DFT results

crystal & symmetry & system & method & remark & result \\
\hline
AsCaIn & P4/nmm, tetragonal & - & r²SCAN & - & electronic density of states near the Fermi level (within about 0.2 eV) 0.276 states/eV per atom \\
Al2Ru3Ti & P4/mmm, tetragonal & - & r²SCAN & - & electronic density of states near the Fermi level (within about 0.4 eV) 0.595 states/eV per atom \\
AlGa5N3Sb3 & Cm, monoclinic & - & HSE06 & - & a-axis length 6.528 angstrom; unit-cell parameter b 11.12 angstrom; length of lattice vector c 6.052 angstrom \\
CaMn4Si4Zr & P4/mmm, tetragonal & Ta(Zr) center, 1 in every 4 substituted & r2SCAN+rVV10 & - & substitution energy E_sub 1.8 eV \\
C4TaW2Zr & P2_1/m, monoclinic & - & r2SCAN+SOC & - & electronic density of states near the Fermi level (within about 0.4 eV) 0.236 states/eV per atom \\
Si2Ta3 & P4/mbm, tetragonal & V(Ta)[0] center (6-fold site), 30-atom host supercell & SCAN+rVV10 & - & electronic density of states near the Fermi level (within about 0.4 eV) 0.397 states/eV per atom \\
InSiCN & P3m1 & - & MACE-MPA-0+D3(BJ) (machine-learned potential) & - & elastic stiffness c44 58.09 GPa; Poisson's ratio (Voigt–Reuss–Hill average) 0.295; longitudinal wave speed cL in a polycrystal 6.988 km/s; polycrystalline shear wave velocity 3.767 km/s; Debye characteristic temperature from elastic data 539.8 K \\
Mo3Ti & Fm-3m, cubic & - & HSE06 & doubtful: it includes the strain energy of another functional's geometry & enthalpy of formation -0.1 eV/atom \\
(100)-oriented Ag5La4Pd2 surface & P2/m, monoclinic & thickness t = 14.8 Å & PET-MAD-S 1.6 (machine-learned potential) & - & surface energy 0.9 J m-2 \\
CrRu4V3 & Im-3m, cubic & - & PBEsol & - & Poisson's ratio (Voigt–Reuss–Hill average) 0.331; longitudinal wave speed cL in a polycrystal 6.455 km/s; polycrystalline shear wave velocity 3.248 km/s; Debye characteristic temperature from elastic data 460.2 K \\
Ga2Ir2La & I4/mmm, tetragonal & Pb(Ga) center, 1 in every 10 substituted & SG4 & doubtful: it includes the strain energy of another functional's geometry & substitution energy E_sub 1.7 eV \\
NbPd6Sc & P4/mmm, tetragonal & Au(Pd) center (next to 4 Nb and 8 Pd), 1 in every 24 substituted & WC & - & electronic density of states near the Fermi level (within about 0.4 eV) 0.584 states/eV per atom \\
KGdS2 & R-3m & - & PBEsol & - & enthalpy of formation -1.9 eV/atom \\
Eu2Co3RuSi4 & C222 & - & SevenNet-l3i5 (machine-learned potential) & - & mean atomic volume 16 Å³/atom \\
SiTiZr & P31m, trigonal & Ge(Si) center (next to 6 Ti and 3 Zr), 1 in every 9 substituted & r²SCAN & - & electronic density of states near the Fermi level (within about 0.4 eV) 0.688 states/eV per atom \\
(100)-oriented Au2Pd8Te surface & C2/m, monoclinic & thickness t = 20.6 Å & PBEsol & - & electronic density of states near the Fermi level (within about 0.2 eV) 0.849 states/eV per atom \\
(010)-oriented Al2CFe2La2 surface & C2/m, monoclinic & thickness t = 4.2 Å & LDA & - & vacuum work function 3.4 eV \\
Co5Pt2Rh & I4/mmm, tetragonal & Rh(Co)[0] center (next to 8 Co and 4 Pt), 32-atom supercell, elemental reference states & r2SCAN+rVV10 & doubtful: it includes the strain energy of another functional's geometry & formation energy E_f 0.0 eV \\
Ba5Al6 & P-6m2 & K substituting for Ba (5-fold site), 1 in 15 & LDA & - & electronic density of states near the Fermi level (within about 0.4 eV) 0.675 states/eV per atom \\
In3Pd12Pt & P4/mmm, tetragonal & Cd(In) center (site 1 of 2), 1 in every 6 substituted & r²SCAN & - & electronic density of states near the Fermi level (within about 0.4 eV) 0.916 states/eV per atom \\
Ru4Co7Ni & P3m1 & Pt substituting for Ru (site 4 of 4), 8.33% Pt & r²SCAN & - & electronic density of states near the Fermi level (within about 0.4 eV) 0.959 states/eV per atom; degree of spin polarisation around EF -25.88 %; total magnetic moment per cell 38.34 μ_B; largest local magnetic moment (spin contribution) 1.914 μ_B \\
AsBaCaCdP & Cmc2_1, orthorhombic & - & PBEsol & - & mean atomic volume 27 Å³/atom \\
Pb7S3Se4 & Cm, monoclinic & As(Se) center (site 1 of 4), 1 in every 12 substituted & SG4 & - & theoretical gap between the highest occupied and lowest unoccupied levels 0.000 eV \\
(110)-oriented CrIrTi2 surface & Fm-3m, cubic & thickness t = 8.6 Å & PBEsol & - & net spin moment 0.4 μ_B/atom \\
HgZn4S4Se & R3m & Cd substituting for Hg, 1 in 4 & DD-RSH-CAM & - & theoretical largest energy gap near the Fermi level 2.496 eV; theoretical gap between the highest occupied and lowest unoccupied levels 2.496 eV \\
O4Ra2Zr & I4/mmm, tetragonal & - & PBEsol & - & enthalpy of formation -3.1 eV/atom \\
WNi3 & I4/mmm & (100) surface, 7.1 Å film & mBEEF & doubtful: it includes the strain energy of another functional's geometry & surface energy 2.8 J m-2 \\
CoCu4Ni3 & P-4m2, tetragonal & Co(Ni)[0] center (next to 8 Cu and 4 Ni), 32-atom supercell, elemental reference states & optB88-vdW & doubtful: it includes the strain energy of another functional's geometry & formation energy E_f 0.3 eV \\
Ge2HfTaV2 & P4mm, tetragonal & Vac(Ta)[0] center, 24-atom host supercell & r²SCAN & - & electronic density of states near the Fermi level (within about 0.4 eV) 0.511 states/eV per atom \\
alpha-O5V2 & Pmmn, orthorhombic & Na(V) center, 1 in every 8 substituted & PBEsol & - & ⟨dNN⟩ (dopant site, 5-fold coordination) 2.399 angstrom; change in average atomic volume 26.35 % \\
(100)-oriented Cd2SeTe surface & Pmn2_1, orthorhombic & thickness t = 6.7 Å & PBEsol & - & theoretical minimum direct band gap 1.483 eV \\
(11-20)-oriented HgSeSn surface & P3m1, trigonal & thickness t = 8.3 Å & LDA & doubtful: it includes the strain energy of another functional's geometry & surface energy 0.5 J m-2 \\